Calculated properties

Formula; System; Theory; Remark; Result
OH-covered SiO2 (101) surface (α-cristobalite model) with 4.9 (Si-O)3Si-OH groups per nm²; "etch step (*O)2(*S)SiF + HF(g) → (*O)(*S)SiF2 + *OH (HF breaking the Si-O back bond; S in place of one of the site's O neighbours), 1.63 nm^2 surface supercell"; transition-state theory on ωB97M-V//r2SCAN+rVV10 with a CCSD(T) cluster correction; r2SCAN+rVV10 missed its lab check on barriers; "log10 of the rate of crossing the barrier in s⁻¹ (from the gas at 1 Torr, per free site, 25 °C) -16.7; log10 of the rate of crossing the barrier in s⁻¹ (from the gas at 1 Torr, per free site, 250 °C) -8.5; log10 of the rate of crossing the barrier in s⁻¹ (from the gas at 1 Torr, per free site, 600 °C) -4.1; log10 of the rate constant of crossing the barrier in s⁻¹ (from the adsorbed state, 25 °C) -16.4; log10 of the rate constant of crossing the barrier in s⁻¹ (from the adsorbed state, 250 °C) -3.9; log10 of the rate constant of crossing the barrier in s⁻¹ (from the adsorbed state, 600 °C) 2.7"
Si(100)-(2×1), with one H on each dimer atom; "etch step (*Si)2(*SiH)SiH + HCl(g) → (*Si)(*SiH)SiHCl + *SiH (HCl breaking the Si-Si back bond; biaxially strained by +2%), 1.23 nm² cell"; transition-state theory on HSE06-D3(BJ)//r2SCAN+rVV10 with a ωB97M-V cluster correction; r2SCAN+rVV10 missed its lab check on barriers; "log10 of the rate of crossing the barrier in s⁻¹ (from the gas at 1 Torr, per free site, 25 °C) -16.9; log10 of the rate of crossing the barrier in s⁻¹ (from the gas at 1 Torr, per free site, 250 °C) -8.3; log10 of the rate of crossing the barrier in s⁻¹ (from the gas at 1 Torr, per free site, 600 °C) -3.6; log10 of the rate constant of crossing the barrier in s⁻¹ (from the adsorbed state, 25 °C) -10.9; log10 of the rate constant of crossing the barrier in s⁻¹ (from the adsorbed state, 250 °C) -1.1"